Simulation summary

| Formula | Symmetry | Theory | Remark | Result |
|---|---|---|---|---|
| Al2NbW3N2 | P3m1 | PET-MAD-S 1.6 (machine-learned potential) | - | modulus of rigidity (Hill average) 126.5 GPa; E_VRH 319.0 GPa; C11 362.5 GPa; C12 163.3 GPa; C13 122.4 GPa; C33 467.8 GPa |
| Ga2HgMnSr | P4/mmm | SevenNet-0 (machine-learned potential) | - | modulus of rigidity (Hill average) 11.72 GPa; E_VRH 32.37 GPa; C11 92.42 GPa; C12 32.33 GPa; C13 22.55 GPa; C33 73.94 GPa |
| Co2RuMgC | P4/mmm | SevenNet-0 (machine-learned potential) | - | modulus of rigidity (Hill average) 44.94 GPa; E_VRH 123.6 GPa; C11 239.8 GPa; C12 145.0 GPa; C13 99.50 GPa; C33 325.2 GPa |
| GaFeMn2N | P4/mmm | PET-OMat-S (machine-learned potential) | doubtful: it relaxed to a cell whose proportions differ from the given one's by over 8% | modulus of rigidity (Hill average) 66.00 GPa; E_VRH 165.9 GPa; C11 216.3 GPa; C12 56.74 GPa; C13 61.46 GPa; C33 231.2 GPa |
| NaAl2TaO6 | R-3 | MACE-MPA-0 (machine-learned potential) | - | modulus of rigidity (Hill average) 56.00 GPa; E_VRH 147.5 GPa; C11 258.5 GPa; C12 70.17 GPa; C13 53.66 GPa; C33 344.6 GPa |
| ZrNa2TeO6 | R-3 | MACE-MPA-0 (machine-learned potential) | - | modulus of rigidity (Hill average) 59.12 GPa; E_VRH 151.6 GPa; C11 223.1 GPa; C12 65.94 GPa; C13 70.58 GPa; C33 188.3 GPa |
| scandium oxide bromide (ScOBr) | Pmmn | rVV10 | - | modulus of rigidity (Hill average) 24.63 GPa; E_VRH 61.36 GPa; VRH Poisson's ratio 0.245 |
| AlCrLa2O6 | P4/mmm | CHGNet 0.3.0 (machine-learned potential) | not the ground state | modulus of rigidity (Hill average) 81.80 GPa; E_VRH 211.7 GPa; C11 287.2 GPa; C12 117.2 GPa; C13 112.9 GPa; C33 280.8 GPa |